Calculated properties

1. Rh4Cu5 (I4/mmm, tetragonal), Al_Cu (next to 4 Cu and 8 Rh), 1 in 15: N12 (remark: doubtful: it includes the strain energy of another functional's geometry) substitutional energy -1.7 eV
2. anti-NiAs-type NbN: SOGGA density of states N(E) averaged over approximately EF ± 0.4 eV 0.218 states/eV per atom
3. KVSe2 (P63/mmc): DFT-HSE06 computed minimum direct band gap 0.377 eV
4. Hf2SnSSe5 (Cm, monoclinic), freestanding sheet, 1 layer: rVV10 valence band maximum below the vacuum level 6.0 eV